Hf8C3N2 (C2/m)
functional: r2SCAN meta-GGA
width of the hyperbolic range of photon energy: 0.00 eV
chroma C*: 5
lightness L*: 75.4
redness a*: -1
yellowness b*: 5
least plasma energy over polarisations: 2.62 eV

V3Mn3Si2 (R32), (0001) surface plane
functional: r2SCAN meta-GGA
surface energy: 2.29 J/m2

ScNi4Sn (F-43m), (211) surface plane, without spin polarization
functional: r2SCAN meta-GGA
surface energy: 1.82 J/m2

TiSn2O4 (P42/mbc)
functional: r2SCAN meta-GGA
density: 5.38 g/cm³
energy above competing phases: 23 meV/atom
cohesive energy: 5.43 eV/atom

Ca2Ge3O8 (C2/m)
functional: r2SCAN+U
volume: 11.6 Å³/atom

Sc2SeS2 (Fddd)
functional: r2SCAN meta-GGA
calculated least direct gap: 1.06 eV

Fe2CoB2 (P4/mbm)
functional: r2SCAN, from the optical spectrum
plasma energy of the free electrons: 4.62 eV

GaAl2P3 (Cc), (33-1) surface plane
functional: r2SCAN+rVV10
surface energy: 1.13 J/m2

Heusler LiNi2Ge
functional: r2SCAN meta-GGA
volume: 11.1 Å³/atom

monoclinic In2Ge2O7
functional: HSE06 hybrid DFT
complexity factor of the electrons in HSE06: 1
electron mass in HSE06, in the lightest direction: 0.27 mₑ
electron mass in HSE06, in the heaviest direction: 0.30 mₑ
assured complexity factor of the electrons in HSE06: 1
assured density-of-states mass of the electrons in HSE06: 0.28 mₑ
least vertical distance from the electrons' band to the next, near its edge, in HSE06, up to 5 eV: 4.61 eV

SnSiO3 (P2/c)
functional: r2SCAN+rVV10
magnetic moment: 0.00 μB/atom

ZrVO4 (P2/c)
functional: r2SCAN with independent particles and HSE06's gap
Abbe number: 22.3
spread of the onset of absorption between polarisations: 0.09 eV
electronic permittivity by independent particles: 5.11
limiting solar efficiency of a film 30 nm thick: 0.8 %
absorption coefficient at 589 nm: 0.00 per μm

CdBi2 (Pnnm)
functional: r2SCAN+rVV10
magnetic moment: 0.00 μB/atom

HfZr2N4 (Cmc21), without spin polarization
functional: r2SCAN+rVV10
volume: 12.1 Å³/atom

AuPb2Sn (I-42m)
functional: r2SCAN+rVV10
density: 11.69 g/cm³
energy above competing phases: 21 meV/atom
cohesive energy: 3.42 eV/atom
states at Fermi level: 0.40 per eV per atom

Nb4CrSi3 (I4/mcm)
functional: r2SCAN meta-GGA
density: 6.89 g/cm³
energy above competing phases: 2 meV/atom
cohesive energy: 6.04 eV/atom
states at Fermi level: 0.40 per eV per atom

BaSc2F8 (C2/m), temperature: 300
functional: Boltzmann equation in the hybrid HSE06
mean lattice thermal conductivity at 300 K by the Boltzmann equation in HSE06: 2.47 W/(m K)
lattice thermal conductivity in its worst direction at 300 K by the Boltzmann equation in HSE06: 2.07 W/(m K)
ratio of the best direction's lattice thermal conductivity to the worst's at 300 K by the Boltzmann equation in HSE06: 1.42
mean width of the phonons, as a share of their frequency, at 300 K by the Boltzmann equation in HSE06: 5.40 %
share of the lattice thermal conductivity that is tunnelling between modes at 300 K by the Boltzmann equation in HSE06: 28.00 %

Ca3Sn2O7 (Cmc21)
functional: r2SCANh
static dielectric constant: 13.1

CaNi5Si2 (Immm), (011) surface plane, without spin polarization
functional: r2SCAN meta-GGA
surface energy: 1.78 J/m2

BaZnCl4 (Pbcn)
functional: r2SCAN meta-GGA
lattice thermal conductivity along a at 300 K by the Boltzmann equation in r2SCAN: 0.94 W/(m K)
lattice thermal conductivity along b at 300 K by the Boltzmann equation in r2SCAN: 0.70 W/(m K)
lattice thermal conductivity along c at 300 K by the Boltzmann equation in r2SCAN: 0.62 W/(m K)
free path beyond which half of the heat is carried at 300 K by the Boltzmann equation in r2SCAN: 15.5 nm
mean lattice thermal conductivity with one isotope of each element at 300 K by the Boltzmann equation in r2SCAN: 0.76 W/(m K)
share of the heat-carrying phonons' scattering that is by four-phonon collisions at 300 K by the Boltzmann equation in r2SCAN: 17.0 %

RbSbTeO6 (Imma), (101) surface plane
functional: r2SCAN meta-GGA
surface energy: 1.00 J/m2

Cs2SrP2O7 (C2/c)
functional: BSE on r2SCAN
linear dichroism of the P K edge: 1.06 Mb
depth of the P K edge's first peak under the conduction band by the Bethe-Salpeter equation: 1.1 eV

CuIn5Se8 (P-42m)
functional: r2SCAN meta-GGA
lattice thermal conductivity along a at 300 K by the Boltzmann equation in r2SCAN: 3.73 W/(m K)
lattice thermal conductivity along b at 300 K by the Boltzmann equation in r2SCAN: 3.73 W/(m K)
lattice thermal conductivity along c at 300 K by the Boltzmann equation in r2SCAN: 3.25 W/(m K)
free path beyond which half of the heat is carried at 300 K by the Boltzmann equation in r2SCAN: 72.2 nm
mean lattice thermal conductivity with one isotope of each element at 300 K by the Boltzmann equation in r2SCAN: 3.61 W/(m K)
share of the heat-carrying phonons' scattering that is by four-phonon collisions at 300 K by the Boltzmann equation in r2SCAN: 16.0 %

In7Sn2 (P-31m)
functional: r2SCAN meta-GGA
magnetic moment: 0.00 μB/atom

4H-ZnS
functional: DD-r2SCANH with spin-orbit coupling
calculated band gap: 3.96 eV
measured: band gap 3.85 eV (4H)

BaCuGa (P63/mmc)
functional: rev-vdW-DF2
volume: 26.4 Å³/atom

CuAu-I ordered InGaAs2 (P-4m2)
functional: hybrid HSE06, at 300 K with vibrations
volume at 300 K with vibrations by HSE06: 25.76 Å³ per atom

Th3HgC (Pm-3m)
functional: r2SCAN meta-GGA
density: 11.57 g/cm³
energy above competing phases: 72 meV/atom
cohesive energy: 5.47 eV/atom
states at Fermi level: 0.67 per eV per atom

MgGaF5 (C2/c), (10-1) surface plane
functional: r2SCAN meta-GGA
remark: perhaps lowered by a distortion
surface energy: 0.50 J/m2

MgTeO4 (P2/c)
functional: Boltzmann equation in r2SCAN
share of the lattice thermal conductivity that is tunnelling between modes at 300 K by the Boltzmann equation in r2SCAN: 2.26 %
ratio of the best direction's lattice thermal conductivity to the worst's at 300 K by the Boltzmann equation in r2SCAN: 1.65
lattice thermal conductivity in its worst direction at 300 K by the Boltzmann equation in r2SCAN: 10.30 W/(m K)
mean width of the phonons, as a share of their frequency, at 300 K by the Boltzmann equation in r2SCAN: 1.02 %
mean lattice thermal conductivity in r2SCAN at 300 K: 12.6 W/(m K)

stannite Cu2CdSiTe4 (I-42m)
functional: r2SCAN+rVV10
lattice thermal conductivity in its best direction at 300 K by the Boltzmann equation in r2SCAN: 5.40 W/(m K)

KScW2O8 (P-3m1), (10-12) surface plane
functional: r2SCAN+rVV10
surface energy: 0.46 J/m2